Calculated properties

## In3AlAs2Sb2 in C2, no. 5, Si_Al, 1 in 5
r2SCAN results
computed gap between filled and empty levels: 0.000 eV

## Ge6Si9Sb in P1, no. 1, middle pair
GFN1-xTB (tight binding) results
computed gap between filled and empty levels: 0.000 eV